DFT results

We ran r2SCAN on the 16 O atoms (those within 4 Å of the defect) at an O vacancy holding two H (charge 0; as two H on metals; the missing O was bonded to 4 Ga; nearest metals Ga at 1.6 Å, Ga at 2.1 Å, Ga at 2.3 Å, Ga at 2.3 Å and Ga at 3.2 Å) in amorphous oxide of In and Ga in the atomic ratio 1:2 (remark: not checked against measurements; a learned potential made the glass) and found that its mean initial-state O 1s binding-energy shift (relative to the same atoms without the defect) is -0.03 eV.
We ran ωB97M-V//ωB97X-D3(BJ) on the gas-phase dissociative electron attachment e⁻ + GaEtCl2 → GaCl2 + C2H5⁻ (remark: not checked against measurements) and found that its thermochemical threshold energy at 0 K is 3.27 eV.